Calculated properties

Crystal; Space group; Case; Method; Remark; Result
1T-hafnium(IV) sulfide; P-3m1; -; PBE+D3(BJ); -; hole conductivity effective mass (directional harmonic mean) 0.656 m0
Cd4HgSe5; Imm2; -; DFT-r2SCAN; -; hole conductivity effective mass (directional harmonic mean) 0.202 m0
KNaH2Se2; Pm; -; DFT-r2SCAN; -; hole conductivity effective mass (directional harmonic mean) 0.814 m0
GeSnSiN4; Pm; -; DFT-PBE; doubtful; hole conductivity effective mass (directional harmonic mean) 1.848 m0
InGa2Al3P6; P31m; -; TPSS; -; hole conductivity effective mass (directional harmonic mean) 0.323 m0
MgZnHF3; Cmcm; -; DFT-PBEsol; doubtful; hole conductivity effective mass (directional harmonic mean) 2.425 m0
Mg2Zn3CdO6; Cm; -; DFT (LDA); -; "hole conductivity effective mass (directional harmonic mean) 0.691 m0; excess enthalpy over a mechanical mixture of Cm MgZn2O3 and Cm MgCd2O3 7.210 meV atom⁻¹"
ordered Ba0.5Sr0.5Zr0.5Ti0.5O3; F-43m; -; PBEsol+U; doubtful; hole conductivity effective mass (directional harmonic mean) 1.146 m0
ordered In0.5Ga0.5S; R3m; free-standing 2D crystal, 3-layer; PBE+D3(BJ); -; hole conductivity effective mass (directional harmonic mean) 3.104 m0
diantimony triselenide (Sb2Se3); Pnma; free-standing 2D crystal, 2-layer; DFT (LDA); -; hole conductivity effective mass (directional harmonic mean) 0.761 m0
GaAlSe3; Cc; -; DFT-PBE; -; "hole conductivity effective mass (directional harmonic mean) 1.181 m0; GH 19.44 GPa; modulus of elasticity (Hill average) 47.21 GPa; VRH Poisson's ratio 0.215; longitudinal sound velocity vl (polycrystalline) 3.555 km s⁻¹; isotropic aggregate VS 2.143 km s⁻¹"
CdGeCl6; -; free-standing 2D crystal; optB88-vdW; doubtful; hole conductivity effective mass (directional harmonic mean) 2.360 m0
cesium hexachloropalladate (Cs2PdCl6); Fm-3m; -; LDA+SOC; doubtful; hole conductivity effective mass (directional harmonic mean) 1.877 m0
SrCaPCl; P4/mmm; -; revPBE+D3(BJ); -; hole conductivity effective mass (directional harmonic mean) 0.199 m0
LaY2NbO7; Cmcm; -; DFT-PBE; -; hole conductivity effective mass (directional harmonic mean) 1.957 m0
H4MgCdO4; C2/m; -; PBE+D3(BJ); doubtful; hole conductivity effective mass (directional harmonic mean) 1.205 m0